First-principles data

With r2SCAN-D4//ωB97X-D3(BJ), we obtain for the protonolysis reaction W(OH)3Cl2(g) + H2O(g) → W(OH)4Cl(g) + HCl(g) (remark: the same calculation in ωB97M-V missed its lab check on activation energies; the saddle lies below the separated products; a structure keeps a stray imaginary mode; strong spin-orbit coupling is left out) an enthalpy of the doublet transition state relative to the separated reactants at 298 K of 0.6 kJ mol⁻¹.

Calculations on the gas-phase protolysis MoH2Cp2 + (CH3)2NNH2 → MoH(CH3N(CH3)NH)Cp2 + H2 with r2SCAN-D4//ωB97X-D3(BJ) (remark: the same calculation in ωB97M-V missed its lab check on activation energies) yield a 298 K activation enthalpy for the singlet channel measured from the separated-reactant asymptote of 239.1 kJ mol⁻¹.

Calculations on the gas-phase protolysis Ni(CH2CHCH2)Cp + CH3CH2OH → Ni(CH3CH2O)Cp + CH3CHCH2 with ωB97M-V//ωB97X-D3(BJ) (remark: this method missed its lab check on activation energies) yield a ΔH‡(298 K) relative to separated reactants on the triplet surface of 56.6 kJ mol⁻¹.

Calculations on the gas-phase abstraction MoO2(acac)2 + OH → MoO2(CH3C(O)CHC(CH2)O)(acac) + H2O (acac: acetylacetonate) with r2SCAN-D4//ωB97X-D3(BJ) (remark: the same calculation in ωB97M-V missed its lab check on activation energies) yield an enthalpy of the doublet transition state relative to the separated reactants at 298 K of -39.3 kJ mol⁻¹.

Calculations on the gas-phase abstraction Rh(EtCp)(cod) + CH3 → Rh(cyclo[C(CHCH3)CHCHCHCH])(cod) + CH4 (cod: 1,5-cyclooctadiene) with r2SCAN-D4//ωB97X-D3(BJ) (remark: the same calculation in ωB97M-V missed its lab check on activation energies) yield an enthalpy of the doublet transition state relative to the separated reactants at 298 K of 21.6 kJ mol⁻¹.

Calculations on the gas-phase abstraction pathway from Al(CH3)3 + CF3 to Al(CH2)(CH3)2 + CHF3 with CCSD(T)//ωB97X-D3(BJ) (remark: the same calculation in ωB97M-V missed its lab check on activation energies) yield an enthalpy of the doublet transition state relative to the separated reactants at 298 K of 29.5 kJ mol⁻¹.

With ωB97M-V//ωB97X-D3(BJ), we obtain for the protonolysis reaction W(CH3O)Cl4(g) + CH3OH(g) → W(CH3O)2Cl3(g) + HCl(g) (remark: this method missed its lab check on activation energies; strong spin-orbit coupling is left out) an enthalpy of the doublet transition state relative to the separated reactants at 298 K of -23.2 kJ mol⁻¹.

With ωB97M-V//ωB97X-D3(BJ), we obtain for the protonolysis reaction Zr(OH)F3(g) + H2O(g) → Zr(OH)2F2(g) + HF(g) (remark: this method missed its lab check on activation energies; the saddle lies below the separated products) a 298 K activation enthalpy for the singlet channel measured from the separated-reactant asymptote of 7.0 kJ mol⁻¹.

Calculations on the protonolysis reaction TaBr2I3(g) + HI(g) → TaBrI4(g) + HBr(g) with ωB97M-V//ωB97X-D3(BJ) (remark: this method missed its lab check on activation energies) yield a 298 K activation enthalpy for the singlet channel measured from the separated-reactant asymptote of 34.0 kJ mol⁻¹.

Calculations on the protonolysis reaction SiCl4(g) + (CH3)2NNH2(g) → SiCl3NHN(CH3)2(g) + HCl(g) with r2SCAN-D4//ωB97X-D3(BJ) (remark: the same calculation in ωB97M-V missed its lab check on activation energies) yield a 298 K activation enthalpy for the singlet channel measured from the separated-reactant asymptote of 61.7 kJ mol⁻¹.

With ωB97M-V//ωB97X-D3(BJ), we obtain for the vapor-phase ligand metathesis of TaH2I3 with AlH3 giving TaH3I2 and AlH2I (remark: not checked against measurements; the saddle lies below the separated products) a 298 K activation enthalpy for the singlet channel measured from the separated-reactant asymptote of -112.6 kJ mol⁻¹.

Calculations on the gas-phase protolysis TaF5 + CH3CH2OH → Ta(CH3CH2O)F4 + HF with ωB97M-V//ωB97X-D3(BJ) (remark: this method missed its lab check on activation energies; the saddle lies below the separated products) yield a 298 K activation enthalpy for the singlet channel measured from the separated-reactant asymptote of -16.7 kJ mol⁻¹.

With PBE0-D3(BJ)//ωB97X-D3(BJ), we obtain for the gas-phase reaction MoH2Cp2 + SiF(OH)(OSiH3)2 → MoH(OSiF(OSiH3)2)Cp2 + H2 (second reactant: a molecular model of a silanol beside a fluoride; surface modeled: silica) (remark: not checked against measurements) a 298 K activation enthalpy for the singlet channel measured from the separated-reactant asymptote of 146.3 kJ mol⁻¹.

Calculations on the protonolysis reaction MoHCl4(g) + H2(g) → MoH2Cl3(g) + HCl(g) with PBE0-D3(BJ)//ωB97X-D3(BJ) (remark: the same calculation in ωB97M-V missed its lab check on activation energies; a lower saddle may exist) yield an enthalpy of the doublet transition state relative to the separated reactants at 298 K of 84.6 kJ mol⁻¹.

Calculations on the gas-phase ligand exchange SiHCl3 + SiH4 → SiH2Cl2 + SiH3Cl with ωB97M-V//ωB97X-D3(BJ) (remark: not checked against measurements) yield a 298 K activation enthalpy for the singlet channel measured from the separated-reactant asymptote of 188.8 kJ mol⁻¹.

Calculations on the gas-phase protolysis WHCp2Cl + HCl → WCp2Cl2 + H2 with r2SCAN-D4//ωB97X-D3(BJ) (remark: the same calculation in ωB97M-V missed its lab check on activation energies) yield a 298 K activation enthalpy for the singlet channel measured from the separated-reactant asymptote of 131.4 kJ mol⁻¹.